Computed values

At the DFT (PBEsol) level, a slab model of the (11-20) surface of TaLaSi3 (thickness ≈ 9 Å, indices referred to the ordered cell, Ga substituted for the outermost Si) shows a work function φ of 4.34 eV.

At the vdW-DF3-opt1 level, the (001) surface of Pt2Au2Cu3 (space group P-1) (12.3 Å film) shows a work function φ of 5.41 eV.

According to r2SCAN meta-GGA, CuLaCa2(110) surface (space group P4mm) (d_slab = 10.2 Å) has a work function φ of 2.85 eV.

At the DFT-LDA level, RhTi2Si2(100) surface (space group P4/mbm) (d_slab = 9.1 Å) shows a work function φ of 4.35 eV.

At the GAM level, AlCuCa(100) surface (space group Pnma) (d_slab = 10.5 Å) shows a work function φ of 3.74 eV.

At the r2SCAN meta-GGA level, the (110) surface of Mn2RuSn (space group F-43m) (6.4 Å film) shows a work function φ of 4.36 eV.

At the AM05 level, AuPt2Ca3(100) surface (space group Cmmm) (d_slab = 4.9 Å) (remark: doubtful) shows a work function φ of 2.22 eV.

At the HISS level, BiSc2S(11-20) surface (space group R-3m) (d_slab = 3.8 Å) shows a work function φ of 3.59 eV.

At the HSE06 hybrid DFT level, the (11-20) surface of Ta3W2Mo (space group P3m1) (6.8 Å film) shows a work function φ of 4.91 eV.

According to r2SCAN+rVV10, the (11-20) surface of InNiO3 (space group R3c) (10.4 Å film) has a work function φ of 6.21 eV.

At the vdW-DF-cx level, B27 TiSi(110) surface (d_slab = 4.7 Å) shows a work function φ of 4.27 eV.

According to HSE06 hybrid DFT, Ir5TiSc4(110) surface (space group P4/mmm) (d_slab = 4.4 Å) has a work function φ of 3.97 eV.

At the r2SCAN meta-GGA level, a slab model of the (010) surface of ZnSc3Mg (t_film ≈ 10 Å, surface ∥ parent {001}_tet, Y replacing the outermost Sc) shows a work function φ of 3.29 eV.

According to DFT (PBEsol), Zn3Ca2Sr(101) surface (space group P4/mmm) (d_slab = 10.5 Å) has a work function φ of 2.97 eV.

According to DFT (PBEsol), a (11-20) film of Sm2CN2O2 (about 10 Å thick) has a work function φ of 3.71 eV.

At the r2SCAN meta-GGA level, CdPb2SSe2(100) surface (space group Imm2) (d_slab = 10.3 Å) shows a work function φ of 4.42 eV.

At the r2SCAN meta-GGA level, Rh8Ir(001) surface (space group I4/mmm) (d_slab = 5.7 Å) shows a work function φ of 4.96 eV.

According to r2SCAN meta-GGA, IrCaSr2(010) surface (space group Pnma) (d_slab = 14.5 Å) (remark: doubtful: the k-mesh, or the interpolation on it, may be too coarse) has a work function φ of 2.50 eV.

According to GAM, the (10-10) surface of CaSb (space group P63/mmc) (12.3 Å film) (remark: doubtful) has a work function φ of 3.19 eV.

At the HSE06 hybrid DFT level, a 2D form of GdTe3 shows a work function φ of 4.95 eV.

According to r2SCAN meta-GGA, Au2RhSc3(110) surface (space group P4/mmm) (d_slab = 9.3 Å) has a work function φ of 3.64 eV.

According to r2SCAN meta-GGA, the (110) surface of ZrNb3C2N2 (space group P4/mmm) (11.1 Å film) has a work function φ of 3.21 eV.

According to optPBE-vdW, Ta replacing Nb in a sheet of Sn3NbS8 (1 out of 4) has a work function φ of 5.83 eV.

At the r2SCAN+D3(BJ)-ATM level, a 2D form of MoWNbSe6 (space group Cm) (number of layers: 2) shows a work function φ of 5.54 eV.

According to MS-PBEl, a slab model of the (100) surface of AlZn2Cu (thickness ≈ 9 Å, indices referred to the ordered cell, Au substituted for the outermost Al) has a work function φ of 4.69 eV.

At the r2SCAN meta-GGA level, the (001) surface of Ag2CuIn4 (space group C2/m) (10.5 Å film) shows a work function φ of 4.01 eV.

According to DFT (PBEsol), a slab model of the (110) surface of InLaMgSr (thickness of about 14 Å, with substitution of the outermost In by Pb) has a work function φ of 3.30 eV.

According to DFT (PBEsol), Cu4NiPt4(001) surface (space group I4/mmm) (d_slab = 7.3 Å) has a work function φ of 5.22 eV.

At the DFT (PBEsol) level, Pd2Ge(100) surface (space group I4/mmm) (d_slab = 13.9 Å) shows a work function φ of 4.75 eV.

At the HSE06 hybrid DFT level, AlIr2HfSr(100) surface (space group I-4m2) (d_slab = 8.5 Å) shows a work function φ of 3.42 eV.

At the HISS level, the (101) surface of Nb3Pd2 (space group I4/mmm) (8.3 Å film) shows a work function φ of 4.18 eV.

At the GAM level, FeVTa6(100) surface (space group I4/mmm) (d_slab = 6.7 Å) shows a work function φ of 4.53 eV.